Computed values

Compound; System; Method; Remark; ¹¹⁵In C_Q [MHz]
InGaZnO₄ in the amorphous phase; "In atom (bonded to 6 O; 3.95 Å from the defect) at an O vacancy holding one H (charge +1; as H on metal; the missing O was bonded to 1 In, 1 Ga and 2 Zn; nearest metals Ga at 1.9 Å, In at 2.3 Å, Zn at 2.6 Å, Zn at 3.1 Å and In at 3.6 Å)"; LAK on r2SCAN geometries; "such values missed their lab check, which had only other elements; a learned potential made the glass; includes a lasting rearrangement of the glass"; 102